First-principles data

r²SCAN+rVV10//rev-vdW-DF2 gives CHCCHCC(a) → CHCCH(a) + C2(a) on the molybdenum (110) surface (remark: the same calculation in rev-vdW-DF2 missed its lab check; the barrier may be too low, as DFT didn't follow the whole path) an activation barrier from the adsorbed reactant of 0.87 eV.
r²SCAN+rVV10 predicts that t-phase Hf0.5Zr0.5O2 (space group P42/nmc) with 6.25 cation% C (stress-free, one quasi-random Hf15Zr15C2O64 cell) (remark: not checked against measurements; the tetragonal cell is distorted, and is tetragonal only on average) has a Hill bulk modulus of 192 GPa and a Hill shear modulus of 65 GPa.
r²SCAN+rVV10 gives the W(110)/wz-Al0.67Sc0.33N(0001)/W(110) heterostructure under short-circuit conditions (6 cation planes thick, ordered alloy with zigzag chains of the rarer cation, bcc W strained to fit the film, abrupt single-domain model, at the interface that the polarization points toward) (remark: not checked against measurements) a distance from the film's outermost cations to the electrode's first plane of 2.61 Å, a buckling of the electrode's first plane of 0.37 Å, a Bader charge of the nearer half of the electrode of -3.78 e/nm², a mean Bader charge of the film's outermost N of -2.21 e and a greatest height of the film's N beyond its outermost cations of -0.32 Å.
HSE06 on r²SCAN geometries gives an In atom (bonded to 4 O at 2.06 to 2.24 Å) in a-In–Ga–Zn–O with cation ratio In:Ga:Zn = 2:1:1 (defect-free, quenched sample 2) (remark: such values missed their lab check, which had only other elements; a learned potential made the glass) a quadrupole coupling C_Q of ¹¹⁵In of 329 MHz.
PBEsol ΔSCF on r²SCAN+rVV10 geometries gives a surface W atom (bonded to H and 10 W; level with the adsorbate-free surface's top heavy atom; one of 2 alike) beside reacted Mo(NMe2)4 (split into C8H22MoN4 (on W) and 2 × H (on W)) on bare W(110) slab (coverage 0.88 per nm²) (remark: its lab check passed, but had no case like this; other products may be lower) a core-level W 4f7/2 binding energy (from the Fermi level, calibrated to one measured line) of 31.14 eV and a core-level W 4f7/2 binding-energy shift (relative to the substrate's own line) of -0.25 eV.
r²SCAN + one-dimensional multiphonon theory with HSE06 coupling predicts that a Ta_{i} center in monoclinic HfO2 (net spin 1 μB at charge +4 and 0 μB at charge +3) (remark: the spin is unsure; other routes probably dominate; such values missed their lab check badly, and real capture can be far faster) has a direct multiphonon capture cross-section at 300 K (electron capture at charge +4) of 2.2e-20 cm².
RPBE ΔSCF on r²SCAN+rVV10 geometries predicts that a surface Ir atom (bonded to H and 9 Ir; 0.1 Å above the adsorbate-free surface's top heavy atom) beside reacted HI (split into I (on Ir) and H (on Ir)) on bare Ir(111) slab (coverage 0.98 per nm²) (remark: its lab check passed, but had no case like this; other products may be lower) has a core-level Ir 4f7/2 binding energy (from the Fermi level, calibrated to one measured line) of 60.53 eV and a core-level Ir 4f7/2 binding-energy shift (relative to the substrate's own line) of -0.27 eV.
PBEsol (partly with r²SCAN force constants) + T-matrix and Boltzmann transport gives a Mg_{Be} center in wurtzite BeO (charge -2, no free-carrier scattering, 1e20 defects/cm³) (remark: the same calculation in r2SCAN missed its lab check on dopants that give free carriers; the defect's scattering is probably a little low) a lattice thermal conductivity at 300 K (perpendicular to c) of 91.6 W/(m K) and a lattice thermal conductivity at 300 K (along c) of 109 W/(m K).
r²SCAN on r²SCAN+rVV10 geometries gives a surface N atom (bonded to 3 Si; 2.9 Å below the surface's top heavy atom; one of 12 alike) of β-Si3N4(0001) slab terminated by 6.0 NH2 and 6.0 NH per square nanometer of surface a Bader charge of N (ground state) of -2.32 e, a Bader charge of N (with the core hole, counting its charge) of -1.72 e and a range of the initial-state N 1s shifts over the like atoms (highest less lowest) of 0.19 eV.
transition-state theory on r²SCAN+rVV10 predicts that one Au adatom on Si(111):H (one H on each surface Si) (remark: this method missed its lab check on barriers; it has partly or wholly broken a bond of the surface; the prefactor is assumed, and may be tenfold off) has a rate per path of hopping in the easiest direction (25 °C) of 3000 s⁻¹, a rate per path of hopping in the easiest direction (100 °C) of 280000 s⁻¹, a rate per path of hopping in the easiest direction (250 °C) of 5.4e+07 s⁻¹ and a rate per path of hopping in the easiest direction (400 °C) of 1.1e+09 s⁻¹.
a collision-limit estimate on r²SCAN-D4//PBE0-D3(BJ) gives the gas-phase reaction InF3(NH2Me) → InF3 + MeNH2 (remark: not checked against measurements) a log10 of an upper bound on the high-pressure rate constant in s⁻¹ (200 °C) of 0.6, a log10 of an upper bound on the high-pressure rate constant in s⁻¹ (300 °C) of 3.5 and a log10 of an upper bound on the high-pressure rate constant in s⁻¹ (400 °C) of 5.6.
DFT (r2SCAN) predicts that an O atom (bonded to 4 In; to 3 In without the defect; 2.35 Å from the defect) at interstitial H (charge -1; as H on metal; nearest metals In at 1.9 Å, In at 1.9 Å, In at 2.1 Å, In at 3.0 Å and In at 3.2 Å) in amorphous oxide of In and Zn in the atomic ratio 5:1 (remark: such values missed their lab check; a learned potential made the glass; usually not the lowest form at this charge) has a quadrupole coupling C_Q of ¹⁷O of 1.00 MHz and a field-gradient asymmetry η of 0.24.
ωB97M-V//ωB97X-D3(BJ) gives the gas-phase ion-pair formation e⁻ + TiF(NH2) → Ti(NH2)⁺ + F⁻ + e⁻ (remark: not checked against measurements) a thermochemical threshold energy at 0 K of 9.29 eV.
DD-PBE0 predicts that interstitial H in amorphous Ga-Zn-O with an Ga/Zn atomic ratio of 5/1 (174-atom sample no. 6, Fermi level at the conduction band minimum, against ½H2) (remark: a learned potential made the glass; not checked against measurements; includes a lasting rearrangement of the glass) has a formation energy at the most stable site (charge -1, as a hydroxyl beside two trapped electrons) of -0.61 eV.
PBEsol + Boltzmann transport predicts that Ru(0001) surface of hcp Ru with one chemisorbed Si atom per cell (101 Å² surface cell) (remark: the same calculation in r2SCAN missed its lab check) has a diffuseness 1 - p of electron scattering (share of drift momentum lost, 0 if specular) of 0.370, an added resistivity times thickness per surface of a thick film of 2.66 μΩ cm nm, a diffuse-scattering cross-section per defect of 34.0 Å² and a rise in resistivity times thickness over the clean surface's, scaled to one defect per nm² of 2.44 μΩ cm nm.
rev-vdW-DF2 predicts that CHNC adsorbed on Ni-terminated δ-Ni2Si(100) (axes b < a < c) (remark: this method missed its lab check) has a formation energy (against CH4(g), NH3(g) and H2(g)) of 4.00 eV.
r²SCAN+rVV10 predicts that the etch step (*O)3SiCl + HF(g) + H2O(g) → (*O)2SiClF + *OH + H2O(g) (HF breaking the Si-O back bond, with H2O as the proton's relay) on (101)-oriented α-cristobalite SiO2 with 4.9 single surface silanol groups per square nanometer (1.63 nm² cell) has a lower bound on the transition state's imaginary frequency of 240 cm-1.
RPBE//rev-vdW-DF2 predicts that the reaction TiCl4(g) + 5/2 SiHCl3(g) + 3/2 H2(g) → TiSi(s) + 3/2 SiCl4(g) + 11/2 HCl(g) (remark: this method missed its lab check, putting depositions too far uphill) has an electronic reaction energy of 4.41 eV, a reaction free energy with each gas at 1 bar (200 °C) of 3.26 eV, a reaction free energy with each gas at 1 bar (300 °C) of 3.03 eV and a reaction free energy with each gas at 1 bar (400 °C) of 2.80 eV.
r²SCAN+rVV10 predicts that wurtzite Al0.67Sc0.33N with Be on 4.17% of the cation sites and O on 4.17% of the anion sites (stress-free, one quasi-random Al30Sc16Be2N46O2 cell) has a mean Born effective charge of Al (perpendicular to c) of 2.63 e, a mean Born effective charge of Al (along c) of 2.76 e, a mean Born effective charge of Sc (perpendicular to c) of 3.00 e, a mean Born effective charge of Sc (along c) of 3.28 e, a mean Born effective charge of Be (perpendicular to c) of 1.72 e and a mean Born effective charge of Be (along c) of 1.93 e.
ωB97X-D3(BJ) predicts that the transition state for the gas-phase addition reaction WOF4 + SiH2Cl2 → W(SiH2ClO)ClF4 (singlet path) has a Si-Cl distance (breaking bond) of 2.40 Å, a Si-Cl Mayer bond order (breaking bond) of 0.58, a W-Cl distance (forming bond) of 2.45 Å, a W-Cl Mayer bond order (forming bond) of 0.66, a Si-O distance (forming bond) of 1.85 Å and a Si-O Mayer bond order (forming bond) of 0.64.
r²SCAN+rVV10 gives the 180° domain boundary on (11-20) in wurtzite Al0.750Ga0.250N (the armchair inversion boundary, one random arrangement of 240 sites) (remark: not checked against measurements) a wall energy of 328 mJ/m² and a mean barrier for the wall to move one step, held flat of 310 mJ/m².
PBEsol ΔSCF on r²SCAN+rVV10 geometries predicts that a surface Co atom (bonded to 7 Si, and to N of the adsorbate; 0.5 Å below the adsorbate-free surface's top heavy atom) beside intact adsorbed NH2 on CoSi2(111) (bare, Si-Co-Si termination) (coverage 0.91 per nm²) (remark: its lab check passed, but had no case like this; its calibration, in a metal, may not carry over) has a core-level Co 2p3/2 binding energy (from the Fermi level, calibrated to one measured line) of 778.41 eV.
harmonic transition-state theory on r²SCAN+rVV10//rev-vdW-DF2 gives SiHF3* → SiF3* + H* on the Si-terminated Mo5Si3(110) surface (remark: the same calculation in rev-vdW-DF2 missed its lab check on barriers; the saddle is mainly another motion than the bond's breaking) a log10 of the forward rate constant in s⁻¹ (200 °C) of 10.4, a log10 of the forward rate constant in s⁻¹ (300 °C) of 10.6, a log10 of the forward rate constant in s⁻¹ (400 °C) of 10.8, a log10 of the backward rate constant in s⁻¹ (300 °C, per site at unit coverages) of 1.4 and a log10 of the reaction probability per collision from the gas (300 °C) of -2.4.
DFT (r2SCAN) predicts that silicon solute at the Σ11[1-10](113) symmetrical tilt grain boundary in face-centered cubic copper (one solute atom per 0.85 nm²) (remark: only its sign was checked against measurements) has a Rice-Wang change in the work of separation per solute atom (negative if embrittling) (solute at its most stable site on either fracture surface) of -0.40 eV and a change in the work of separation per area (solute at its most stable site on either fracture surface) of -0.08 J/m².
r²SCAN+rVV10 gives Ba,Ta-codoped polar orthorhombic ZrO2 (Pca2₁) with 3.12% Ba and 6.25% Ta on the cation sites (stress-free, one quasi-random Zr29Ta2BaO64 cell, single domain, axis 1 the long one and 3 along the polarization as counted from fluorite) (remark: not checked against measurements) an elastic constant C11 of 345 GPa, an elastic constant C22 of 366 GPa, an elastic constant C33 of 342 GPa, an elastic constant C23 of 121 GPa, an elastic constant C13 of 100 GPa and an elastic constant C12 of 137 GPa.
HSE06 + a hydrogenic model with r²SCAN's band mass predicts that P on Si's site in 3C-SiC (F-43m) (remark: this method missed its lab check) has a transition level above valence band (+1/0) of 2.19 eV and a transition level below conduction band (+1/0) of 0.04 eV. As measured, SiC (4H, P63mc) has a defect level below the conduction band of 53 meV (for P, donor, hexagonal site, electrical measurements). As measured, SiC (6H, P63mc) has a defect level below the conduction band of 0.135 eV (for P, donor).
rev-vdW-DF2 predicts that adsorbed RuO4 on the aluminum-terminated (100) surface of RuAl already bearing 2.8 CH3CH(CH2)CH3 per square nanometer (1.07 nm² cell) (remark: the surface itself rearranges; the layer rearranges into a higher form than its reference, and a lower one may exist) has a shortest bond from adsorbate Ru to surface Al of 2.31 Å, a shortest bond from adsorbate Ru to surface Ru of 2.93 Å, a shortest bond from adsorbate O to surface Al of 1.83 Å and a longest Ru-O bond length within the adsorbate of 2.10 Å.
PBE0-D3(BJ) predicts that the gas-phase reaction WEt6 → WEt5 + Et has a bond dissociation enthalpy at 298 K of 113.7 kJ/mol and a reaction entropy at 298 K and 1 bar of 244 J/(mol K).
r²SCAN+rVV10 on rev-vdW-DF2 geometries predicts that an ordered monolayer of the thiol C10H5F17S (R-SH → RS* + H*, R = 1H,1H,2H,2H-perfluorodecyl, H* on a surface anion) on bare monoclinic ZrO2(-111) (3.38 molecules per nm², 3 per cell) (remark: not checked against measurements; protons moved, so the layer isn't quite the equation's product) has a reaction energy per molecule (from the uncoated surface and the gas, negative if favourable) of -2.13 eV.
DFT (r2SCAN) gives aluminum-doped HfO2 in the polar Pca2_1 phase, Al on 6.25% of cation sites with compensating V_O on 1.56% of O sites (clamped to the polar phase's (111) plane at -2% biaxial strain, in its own lowest orientation, one quasi-random Hf30Al2O63 cell) (remark: not checked against measurements; the polar phase is strongly distorted; the best-oriented polar phase is strongly distorted) an energy relative to the polar Pca21 film of 0.0 meV per formula unit.
PBEsol (partly with r²SCAN force constants) + T-matrix and Boltzmann transport gives a P_{Ga} center in corundum-type Ga2O3 (neutral, averaged over directions) (remark: the same calculation in r2SCAN missed its lab check) a threshold defect concentration (lowering the lattice thermal conductivity at 300 K by 10%) of 7.8e+19 cm⁻³.
DFT (r2SCAN) predicts that H trapped at a vacancy of Ni in Ni2Al3 (P-3m1) (remark: not checked against measurements) has a log10 of the vacancies per host atom needed to trap half of the H (100 °C) of -5.4, a log10 of the vacancies per host atom needed to trap half of the H (400 °C) of -3.3 and a log10 of the vacancies per host atom needed to trap half of the H (800 °C) of -2.4.